Computed values

When TaW2Mo (#71) is calculated with r²SCAN (remark: metallic, and in good metals electrons carry most of the heat), the K/G is 2.21, the longitudinal elastic wave velocity (vl) is 5.23 km/s, the S-wave velocity VS is 2.78 km/s, the average sound speed v_avg is 3.10 km/s, the T_Debye is 365 K and the minimum lattice contribution to the thermal conductivity is 0.93 W/(m K).
When Zr5Pb3S (#193) is calculated with r²SCAN (remark: metallic, and in good metals electrons carry most of the heat), the K/G is 1.77, the longitudinal elastic wave velocity (vl) is 4.61 km/s, the S-wave velocity VS is 2.62 km/s, the average sound speed v_avg is 2.91 km/s, the T_Debye is 310 K and the minimum lattice contribution to the thermal conductivity is 0.70 W/(m K).
We ran r²SCAN on chalcopyrite NaPN2 and found that its K/G is 1.54, its longitudinal elastic wave velocity (vl) is 9.16 km/s, its S-wave velocity VS is 5.41 km/s, its average sound speed v_avg is 5.99 km/s, its T_Debye is 808 K and its minimum lattice contribution to the thermal conductivity is 2.3 W/(m K).
We ran r²SCAN on ScMg3 (#225) (remark: metallic, and in good metals electrons carry most of the heat) and found that its K/G is 1.47, its longitudinal elastic wave velocity (vl) is 6.36 km/s, its S-wave velocity VS is 3.80 km/s, its average sound speed v_avg is 4.20 km/s, its T_Debye is 444 K and its minimum lattice contribution to the thermal conductivity is 0.98 W/(m K).
We ran r²SCAN on Sc3Hf (Pmm2) (remark: metallic, and in good metals electrons carry most of the heat) and found that its K/G is 1.67, its longitudinal elastic wave velocity (vl) is 4.71 km/s, its S-wave velocity VS is 2.72 km/s, its average sound speed v_avg is 3.02 km/s, its T_Debye is 312 K and its minimum lattice contribution to the thermal conductivity is 0.68 W/(m K).
We ran r²SCAN on MgPdAgAl (#216) (remark: metallic, and in good metals electrons carry most of the heat) and found that its K/G is 2.58, its longitudinal elastic wave velocity (vl) is 4.97 km/s, its S-wave velocity VS is 2.51 km/s, its average sound speed v_avg is 2.81 km/s, its T_Debye is 334 K and its minimum lattice contribution to the thermal conductivity is 0.88 W/(m K).
We ran r²SCAN on Sr3Al2Si4 (#12) (remark: metallic, and in good metals electrons carry most of the heat) and found that its K/G is 1.38, its longitudinal elastic wave velocity (vl) is 5.70 km/s, its S-wave velocity VS is 3.46 km/s, its average sound speed v_avg is 3.82 km/s, its T_Debye is 396 K and its minimum lattice contribution to the thermal conductivity is 0.85 W/(m K).
We ran r²SCAN+rVV10 on C16H16Cl4N2O6U (#2) and found that its K/G is 2.48, its longitudinal elastic wave velocity (vl) is 3.46 km/s, its S-wave velocity VS is 1.77 km/s, its average sound speed v_avg is 1.98 km/s, its T_Debye is 260 K and its minimum lattice contribution to the thermal conductivity is 0.75 W/(m K).